Task: estimate the DD-PBE0 on HSE06 geometries result for a vacant La site in hexagonal lanthanum sesquioxide (charge 0, spin 1/2, about C1 symmetry, nucleus: La with 7 O at 2.27 to 2.86 Å, 3.35 Å from the atom with the most spin) (remark: a lower, rearranged state exists; the state is in doubt; the isotropic part lacks core polarization).
Answer: ¹³⁹La isotropic hyperfine coupling constant 10.1 MHz and anisotropic HF constant b of ¹³⁹La (defined by A∥ = a + 2b) 10.2 MHz